Simulation summary

- BaSr2Nb3O9 [P4/mmm, #123], ε_biax = +1.6% in the (110) plane: DFT (r2SCAN) density of states N(E) averaged over approximately E_F ± 0.4 eV 0.249 states/eV per atom, average of the two in-plane principal stresses (tension taken as positive) 4.859 GPa